DFT results

At the DFT-PBEsol level, monoclinic Ti2Nb2CN3 (Pm) (remark: without LO-TO splitting) shows a highest phonon wavenumber at q = 0 (without LO–TO splitting) of 679 1/cm.

According to DFT (r2SCAN), rhombohedral Hf-Ni-Sn compound Hf2NiSn3 (R-3m) (at the lattice parameters of Hf2NiAl3) (remark: without LO-TO splitting) has a highest phonon wavenumber at q = 0 (without LO–TO splitting) of 401 1/cm.

According to DFT-PBEsol, tetragonal Rh-Pd-Zn compound Rh2PdZn3 (P4/mmm) (remark: without LO-TO splitting) has a highest phonon wavenumber at q = 0 (without LO–TO splitting) of 231 1/cm.

At the DFT-PBEsol level, hexagonal barium iridium telluride BaIrTe (P-6m2) (remark: without LO-TO splitting) shows a highest phonon wavenumber at q = 0 (without LO–TO splitting) of 190 1/cm.

At the HISS level, NaZr2BiTe2 (R-3m) (remark: without LO-TO splitting) shows a highest phonon wavenumber at q = 0 (without LO–TO splitting) of 202 1/cm.

At the hybrid DFT (HSE06) level, orthorhombic Cu-Ga compound Cu5Ga (Cmmm) (under biaxial strain of +1% in the (001) plane) (remark: without LO-TO splitting) shows a highest phonon wavenumber at q = 0 (without LO–TO splitting) of 221 1/cm.

According to DFT-PBEsol, cubic barium ruthenium aluminum oxide Ba2RuAlO6 (Fm-3m) (under +4.5% shear between [110] and [001]) (remark: not the ground state; without LO-TO splitting) has a highest phonon wavenumber at q = 0 (without LO–TO splitting) of 721 1/cm.

According to DFT (r2SCAN), tetragonal BSi2Sb (I-42d) (remark: without LO-TO splitting) has a highest phonon wavenumber at q = 0 (without LO–TO splitting) of 708 1/cm.

At the PET-OMat-S (machine-learned potential) level, trigonal Y-Pt-Cu-Al compound Y2Pt3CuAl2 (P3m1) (remark: without LO-TO splitting) shows a highest phonon wavenumber at q = 0 (without LO–TO splitting) of 299 1/cm.

According to PET-MAD-S 1.6+D3(BJ) (machine-learned potential), monoclinic Cs4SiGeS6 (Cm) (remark: without LO-TO splitting) has a highest phonon wavenumber at q = 0 (without LO–TO splitting) of 573 1/cm.

According to MACE-MPA-0 (machine-learned potential), MgPbCdO2ICl (Cm) (remark: without LO-TO splitting) has a highest phonon wavenumber at q = 0 (without LO–TO splitting) of 512 1/cm.

At the PET-OMAD-S (machine-learned potential) level, trigonal Al5InAs3Sb3 (P3m1) (under biaxial strain of -1% in the (11-20) plane) (remark: without LO-TO splitting) shows a highest phonon wavenumber at q = 0 (without LO–TO splitting) of 361 1/cm.

According to DFT-PBEsol, tetragonal Ta-V-W-Ru compound TaVWRu (P4mm) (uniaxial strain ε = -3% along [110]) (remark: without LO-TO splitting) has a highest phonon wavenumber at q = 0 (without LO–TO splitting) of 302 1/cm.

At the DFT-PBEsol level, tetragonal platinum cobalt silicide PtCoSi (P4/nmm) (remark: without LO-TO splitting) shows a highest phonon wavenumber at q = 0 (without LO–TO splitting) of 442 1/cm.

At the HSE06+D3 level, MgBr2 (R-3m) (remark: without LO-TO splitting) shows a highest phonon wavenumber at q = 0 (without LO–TO splitting) of 305 1/cm.

According to r2SCAN+rVV10, monoclinic Sn2Ge2Se3Te (Pm) (uniaxial strain ε = +4.5% along [010]) (remark: without LO-TO splitting) has a highest phonon wavenumber at q = 0 (without LO–TO splitting) of 210 1/cm.